Calculated properties

Ba3CdGa in Cmcm was studied in r²SCAN+rVV10, where its cell volume per atom equals 43 Å3/atom.
Rh4AlSi3 in R3 was studied in r2SCAN meta-GGA, where its total magnetic moment per atom equals 0.0 Bohr magnetons per atom.
Within r²SCAN+rVV10, Pb3SnTe4 in Pm-3m is found to have a bulk modulus B0 of 45 GPa.
Within DFT (PBEsol), the (111) facet of dinickel boride in I4/mcm (no spin) is found to have a work function of 5.0 eV.